HISS gives oxygen vacancy (V_O) close to the interface between amorphous Al$_{2}$O$_{3}$ and amorphous InGaZnO$_{4}$ (site in the amorphous InGaZnO$_{4}$ film, 2.5 Å off interface 2, bonds to 1 gallium, 2 indium and 1 zinc) (remark: one site in one model; shallow levels aren't counted; a nearby site is lower; a lower state of another sort isn't counted; a lower structure may be missing) a stable charge with the Fermi level at the VBM of amorphous InGaZnO4 of 2 e and a stable charge with the Fermi level at the CBM of amorphous InGaZnO4 of 0.00 e.

HISS predicts that a Ga vacancy with added H near the interface of amorphous SiO2 on amorphous InGaZnO4 (model 2) (in the amorphous InGaZnO$_{4}$, 2.4 Å away from interface 1) (remark: one site in one model; shallow levels aren't counted; the defect moves or rebonds away from this site; includes a wider rearrangement of the stack) has a stable charge with the Fermi level at the VBM of amorphous InGaZnO4 of 2 e and a stable charge with the Fermi level at the CBM of amorphous InGaZnO4 of -2 e.